{"formula": "Cu2CdSnSe2S2", "sg": "Fmm2", "xc": "r2SCAN + SOC", "remark": "The undoped crystal's own electrons and holes change the coefficient by 10 μV/K or more up to 10¹⁸ per cm³ at 300 K, up to 10¹⁹ at 600 K and up to 10²⁰ at 900 K, and the second set's often at heavier doping and lower temperature too. Those values, of which some even have their sign reversed, hang on the gap, and on giving electrons and holes the same relaxation time. r2SCAN usually makes a gap too narrow. HSE06 gives these bands a gap of 0.82 eV", "undoped carriers of each sign (300 K) [per cm³]": 1.5e+17, "undoped carriers of each sign (600 K) [per cm³]": 2.8e+18, "undoped carriers of each sign (900 K) [per cm³]": 1.1e+19}
{"formula": "monoclinic GaTe", "sg": "C2/m", "xc": "HSE06 + SOC", "undoped carriers of each sign (900 K) [per cm³]": 3.8e+15}
{"formula": "Ta3B2", "sg": "P4/mbm", "xc": "r2SCAN + SOC", "remark": "The undoped crystal's own electrons and holes change the coefficient by 10 μV/K or more up to 10²¹ per cm³ at 300 K, up to 10²¹ at 600 K and up to 10²¹ at 900 K, and the second set's often at heavier doping and lower temperature too. Those values hang on the overlap, and on giving electrons and holes the same relaxation time. r2SCAN can close a real gap", "undoped carriers of each sign (300 K) [per cm³]": 7e+21, "undoped carriers of each sign (600 K) [per cm³]": 7e+21, "undoped carriers of each sign (900 K) [per cm³]": 7e+21}
{"formula": "rhombohedral TeSe2", "sg": "R-3m, rhombohedral", "xc": "r2SCAN + SOC", "remark": "The undoped crystal's own electrons and holes change the coefficient by 10 μV/K or more up to 10¹⁹ per cm³ at 300 K, up to 10²⁰ at 600 K and up to 10²⁰ at 900 K, and the second set's often at heavier doping and lower temperature too. Those values, of which some even have their sign reversed, hang on the gap, and on giving electrons and holes the same relaxation time. r2SCAN usually makes a gap too narrow. HSE06 gives these bands a gap of 0.32 eV", "undoped carriers of each sign (300 K) [per cm³]": 5.3e+17, "undoped carriers of each sign (600 K) [per cm³]": 6.7e+18, "undoped carriers of each sign (900 K) [per cm³]": 2.3e+19}
{"formula": "orthorhombic SrPtO3", "sg": "Cmcm, orthorhombic", "xc": "r2SCAN + SOC", "remark": "The undoped crystal's own electrons and holes change the coefficient by 10 μV/K or more up to 10¹⁸ per cm³ at 900 K, and the second set's often at heavier doping and lower temperature too. Those values hang on the gap, and on giving electrons and holes the same relaxation time. r2SCAN usually makes a gap too narrow. HSE06 gives these bands a gap of 2.86 eV", "undoped carriers of each sign (900 K) [per cm³]": 1.9e+17}
{"formula": "rhombohedral AlSiS", "sg": "R-3m, rhombohedral", "xc": "HSE06 + SOC", "undoped carriers of each sign (900 K) [per cm³]": 1.5e+16}
{"formula": "monoclinic HgSnS", "sg": "P21/m, monoclinic", "xc": "HSE06 + SOC", "undoped carriers of each sign (300 K) [per cm³]": 5.9e+19, "undoped carriers of each sign (600 K) [per cm³]": 8.2e+19, "undoped carriers of each sign (900 K) [per cm³]": 1.2e+20}
{"formula": "monoclinic BiSb3S6", "sg": "P21/m, monoclinic", "xc": "HSE06 + SOC", "undoped carriers of each sign (600 K) [per cm³]": 6.3e+14, "undoped carriers of each sign (900 K) [per cm³]": 6.3e+16}